reaction 1/2 [Cu(iPr-amd)]2(g) + [Al(CH3)2Cl]2(g) → Cu(s) + Al(iPr-amd)Cl2(g) + Al(CH3)3(g) + CH3(g), iPr-amd: N,N'-diisopropylacetamidinate by RPBE//rev-vdW-DF2 (remark: this method missed its lab check, putting depositions too far uphill) → reaction energy (electronic) 0.77 eV, ΔG_rxn (200 °C, each gas at 1 bar) -0.58 eV, ΔG_rxn (300 °C, each gas at 1 bar) -0.83 eV, ΔG_rxn (400 °C, each gas at 1 bar) -1.08 eV
HF-treated TiO2 anatase (001) (bare before treatment, 5.5 HF/nm² adsorbed), removal of one surface atom as TiF4(g), 1.28 nm² cell by r2SCAN+rVV10 (remark: not checked against measurements; a rebuilt layer, which a real surface needn't reach; an upper bound; the starting surface has a lower form) → removal energy of the most easily removed site found, with surface species providing any ligands 3.15 eV
monoclinic (P21/c) ZrO2 with Ca on 6.25% of the cation sites and Ta on 12.5% of the cation sites, stress-free, one quasi-random Zr26Ta4Ca2O64 cell by GGA-PBEsol → mean static dielectric constant at fixed strain 21.2, smallest principal component of the clamped static dielectric tensor 17.2, intermediate principal static dielectric constant at constant strain 22.1, highest principal static k value at fixed strain 24.4
amorphous In-Ga-Zn oxide (In:Ga:Zn = 5:1:6), Zn atom (bonded to 5 O; 2.78 Å from the defect) at an O vacancy holding one H (charge -1; as H on metal; the missing O was bonded to 1 In and 2 Zn; nearest metals Zn at 1.9 Å, Zn at 2.0 Å, In at 2.4 Å, In at 2.7 Å and Zn at 2.8 Å) by LAK on r2SCAN geometries (remark: such values missed their lab check; a learned potential made the glass; metals trap two of the electrons, and in HSE06 such forms are almost never as stable as charge +1) → ⁶⁷Zn quadrupole coupling constant (C_Q) -23.3 MHz
cubic Al2Pt in #225, point defect Nb_Al, rich limits set by the pure elements or spontaneous vacancies, ignoring other compounds by r²SCAN (remark: not checked against measurements) → heat of solution of bulk niobium at the Pt-rich limit 0.01 eV, heat of solution of bulk niobium at the Al-rich limit 1.46 eV
reaction AlH3(N(CH3)3)* → AlH3* + N(CH3)3* on Al/Ni-terminated NiAl(110) precovered with 3.2 PF3 per nm², 0.94 nm² cell by harmonic transition-state theory on rev-vdW-DF2 (remark: this method missed its lab check on clean surfaces' barriers; no saddle was found on the path; may be too fast, as any rise to the separated fragments isn't counted) → log10 of the forward rate constant in s⁻¹ at 200 °C 5.7, log10 of the forward rate constant in s⁻¹ at 300 °C 7.5, log10 of the forward rate constant in s⁻¹ at 400 °C 8.8, log10(s_r) at 300 °C, with s_r the reactive sticking coefficient without blocking by the layer 0.0
oxygen vacancy in amorphous indium–hafnium oxide (In:Hf atomic ratio 5:1), mean over 5 sites with 3 In + 1 Hf around the O site by HSE (remark: a learned potential made the glass; not checked against measurements; the RPA puts such levels lower in energy; leaves out sites that trap nothing; some of its traps are shallow in r2SCAN, and may ionise in a larger cell) → +2/0 thermodynamic charge-state transition level below the conduction band minimum, one site for both charges -0.23 eV
(CH3)2NNH2* dissociating to N(CH3)2* + NH2* on Mo(110) carrying 1.7 preadsorbed ethylbenzene per square nanometre, 1.75 nm² cell, PhEt: ethylbenzene by r2SCAN+rVV10//rev-vdW-DF2 (remark: the same calculation in rev-vdW-DF2 missed its lab check on clean surfaces' barriers; the search may have missed a lower arrangement of the layer; the clean surface's cell may differ in width) → transition-state energy relative to that on the clean surface, both referenced to the gas phase 0.60 eV
reactant complex of the gas-phase abstraction Rh(EtCp)(CO)2 + F → Rh(cyclo[C(CHCH3)CHCHCHCH])(CO)2 + HF, doublet by PBE0-D3(BJ)//ωB97X-D3(BJ) (remark: not checked against measurements) → 298 K enthalpy referenced to the isolated reactants -180.7 kJ/mol
m-HfO2(010) between W(110) electrodes, W atom (bonded to 1 O at 2.31 Å and 8 W at 2.67 to 3.33 Å; 2.7 Å from the defect's centre; 0.3 Å outside the electrode's outer plane) at Si on Hf's site (2.8 Å into the monoclinic HfO2(010) from the electrode's outer plane) in a stack by r²SCAN (remark: one small model of the interface; includes a wider rearrangement of the stack; atoms move off their sites) → Bader charge on W in the ground state 0.19 e
a Si vacancy near the interface of SiO2 on Si0.5Ge0.5(001) strained to Si, 0.6 Å into the amorphous SiO2 from interface 1, at a site bonded to 1 Ge + 2 O + 1 Si by HISS (remark: one site in one model; its rebonding leaves an atom further out short of a bond; not converged with the cell's size; the same calculation in HSE06 missed its lab check) → effective electron correlation energy, U_eff, of the defect in charge state -1 0.74 eV
an O vacancy with added N near the interface of amorphous La2O3 on amorphous SiO2, 0.5 Å into the amorphous La2O3 from interface 1 by HSE (remark: one site in one model; a nearby site is lower; a lower state of another sort isn't counted; a lower structure may be missing; a lower electronic state wasn't relaxed; includes a wider rearrangement of the stack; not checked against measurements) → energy released on binding a free N atom, with the Fermi level at the valence-band maximum of amorphous La2O3 5.88 eV